DFT results

DFT-r2SCAN gives the (001) Cr1 Mo1 Si2 surface (P21, no. 4) (9.4-Å-thick slab) a mean distance to the nearest neighbour of 2.392 Å, a distance between the film's outermost nuclei of 7.722 Å and a shortest distance between two atoms of 2.354 Å.
PET-OMat-S (machine-learned potential) predicts that the (001) surface of Mo2C (Pbcn) (7.8 Å film) has a surface energy of 2.92 J/m².
DFT (LDA) gives the (11-20) surface of ZrSiC2 (P3m1) (6.6 Å film) an electron affinity of 3.95 eV.
DFT-r2SCAN gives S_N in baddeleyite-type TaNO (with 25% sulfur) a lattice constant a of 5.181 Å, a lattice constant b of 5.185 Å, a lattice constant c of 5.469 Å, a mean distance from the doped site to its 4 nearest neighbours of 2.431 Å and a change in volume per atom of 10.52 %.
vdW-DF-cx predicts that the (100) Al4 Cu1 Ru1 surface (I422, no. 97) (9.0-Å-thick slab) (remark: doubtful: it includes the strain energy of another functional's geometry) has a surface energy of 1.92 J/m².
HSE06@PBE predicts that Bi_Te (next to 2 Ga) in Al1 Ga1 S2 Te1 (Imm2, no. 44) (substitution level 1/6) has a calculated widest gap near the Fermi level of 1.268 eV, a calculated gap between filled and empty levels of 1.268 eV, a net spin moment of the cell of 1 μB and a largest spin moment on one atom of 0.281 μB.
MACE-MPA-0 (machine-learned potential) gives the (10-10) Cd1 Mn1 Te2 surface (P-3m1, no. 164) (11.0-Å-thick slab) (remark: not the ground state) a surface energy of 0.22 J/m².
vdW-DF-cx predicts that neutral V_Mo (next to 3 Se and 3 Te) in ordered MoSe1.5Te0.5 (P3m1, no. 156) (24-atom host supercell, chemical potentials taken from the elemental phases) (remark: doubtful: it includes the strain energy of another functional's geometry) has a formation energy of 3.65 eV.